{"compound": "orthorhombic Ti₃GeO₈", "space_group": "Cmmm, No. 65", "system": "(100)-oriented surface", "method": "r²SCAN", "surface energy [J/m²]": 0.65}
{"compound": "orthorhombic PbO", "space_group": "Pmn2₁, No. 31", "method": "r2SCAN+rVV10", "magnetic moment [μB per atom]": 0.00}
{"compound": "Zr6Ru7Ga16", "space_group": "Fm-3m", "system": "(110) surface", "method": "r²SCAN", "surface energy [J/m²]": 1.52}
{"compound": "tetragonal Y₃Ge₆N₁₁", "space_group": "P4bm, No. 100", "method": "r2SCAN+rVV10", "volume [Å³ per atom]": 13.2}
{"compound": "Cd3(BO3)2", "space_group": "P-1", "method": "r2SCAN+rVV10", "shear modulus [GPa]": 31, "Young's modulus [GPa]": 85}
{"compound": "monoclinic TaAuO₃", "space_group": "C2/m, No. 12", "method": "r2SCAN+rVV10", "volume [Å³ per atom]": 14.5}
{"compound": "orthorhombic Al₂Se₂S", "space_group": "Imm2, No. 44", "method": "r2SCAN+rVV10", "formation energy [eV per atom]": -1.06}
{"compound": "monoclinic AuK₂AsS₄", "space_group": "P2₁/m, No. 11", "method": "r2SCAN+rVV10", "formation energy [eV per atom]": -0.75}
{"compound": "2H-NiBaO₃", "method": "r²SCAN", "depth of the self-trapped hole's level [eV]": 0.76, "hole self-trapping energy [eV]": 0.25, "depth of the level of a hole self-trapped on O [eV]": 0.00}
{"compound": "DyRhZn", "space_group": "Pnma", "system": "(210) surface", "method": "r²SCAN", "adsorption energy of H by r2SCAN [eV]": -0.54, "adsorption energy of S by r2SCAN [eV]": -2.181, "adsorption energy of H less that of S by r2SCAN [eV]": 1.64}
{"compound": "tetragonal Ta₃ZrC₄", "space_group": "I4/mmm, No. 139", "system": "(100)-oriented surface", "method": "the study of adsorption in BEEF-vdW (on RPBE's structures)", "spread of the adsorption energy of H over BEEF-vdW's ensemble [eV]": 0.21}
{"compound": "triclinic FeCu₅O₈", "space_group": "P-1, No. 2", "method": "r2SCAN+U", "bulk modulus [GPa]": 121}
{"compound": "monoclinic SnCuAgTe₃", "space_group": "P2₁/m, No. 11", "method": "r2SCAN+rVV10", "shear modulus [GPa]": 12, "Young's modulus [GPa]": 32}
{"compound": "hexagonal Zn₃Pd₅Sr₄", "space_group": "P-6m2, No. 187", "system": "interstitial He", "method": "r²SCAN", "binding energy of one added He atom [eV]": -1.16, "volume that one added He atom takes up [Å³]": 5.7, "change of the cell's net moment with one He atom added [μB]": 0.00}
{"compound": "Cu2InTe3", "space_group": "Cc", "method": "r2SCAN+rVV10", "magnetic moment [μB per atom]": 0.00}
{"compound": "rhombohedral FeCuO₃", "space_group": "R-3, No. 148", "method": "HSE", "volume [Å³ per atom]": 9.7}